DFT results

PBEsol predicts that a slab model of the (001) surface of Ni3P (about 10 Å thick) has an E_vac − EF of 4.24 eV.
HSE06 predicts that In2Au3Sb in Cmcm (remark: doubtful: it includes the strain energy of another functional's geometry) has a formation energy from the elements of -0.18 eV atom⁻¹.